DFT results

| Compound | Case | Method | Remark | Gibbs free energy change for the reaction at 25 °C [kJ/mol] |
|---|---|---|---|---|
| reaction of HOCl with SiH2(SiH3)2 in water to give HCl and SiH(OH)(SiH3)2 | undissociated species, c = 1 mol/L, pure H2O as implicit solvent only | r2SCAN-D4/SMD//B3LYP-D4 | checked against only a few measurements | -313.4 |
| reaction of Hf(OH)3(OHfF(OH)2) with H2O2 in water to yield HfF(OH)2(OOH) and Hf(OH)4 | undissociated species, c = 1 mol/L, pure H2O as implicit solvent only | PBE0-D3(BJ)/SMD//B3LYP-D4 | checked against only a few measurements | 7.7 |